Computed values

B₂FeLa₂NiRh₄ (#139) by SevenNet-l3i5 (machine-learned potential) → volume 15.3 Å³/atom
O₅Ta₂ (#59), at 5 gigapascals by DFT (PBEsol) → min. optical phonon freq. at Γ (imag. as negative) -34.17 1/cm
AgAlTa (#74) by EAM (force field) → min. optical phonon freq. at Γ (imag. as negative) -68.21 1/cm
YScIn2N4 (P4mm), +2% biaxial strain in the (001) plane, other dimensions held by HISS → calculated smallest valence-to-conduction band gap at the same k-point 2.363 eV, elastic strain energy 12.87 meV per atom, mean biaxial stress (tension positive) 7.732 GPa
HfOTiZr (#71) by HSEsol → volume 15.6 Å³/atom
Ag₂CdS₂Te₂Ti (#42) by vdW-DF3-opt2 → calculated bandgap energy 0.00 eV
Al₂As₂InP (#119) by GFN1-xTB (tight binding) → volume 23.3 Å³/atom
Ag₂CdS₄Zr (#121), ε_biax = -1.5% in the (100) plane, all other strains zero by PET-MAD-S 1.6 (machine-learned potential) → min. optical phonon freq. at Γ (imag. as negative) 31.58 1/cm